Computed values

According to r²SCAN+U+rVV10, CrN₆H₁₈I₇ (C2/m) has a mean Bader basin volume V_Bader of Cr of 8.4 Å^3, a mean Bader basin volume V_Bader of N of 14.3 Å^3, a mean Bader basin volume V_Bader of H of 3.7 Å^3 and a mean Bader basin volume V_Bader of I of 47.8 Å^3.
At the r²SCAN+rVV10 level, SrPb₂US₆ (R3) shows an energy above the convex hull of 87 meV per atom, a cohesive energy of 4.50 eV atom⁻¹, a crystallographic density D_x of 5.58 g/cm3 and a formation energy with SOC of -1.207 eV atom⁻¹.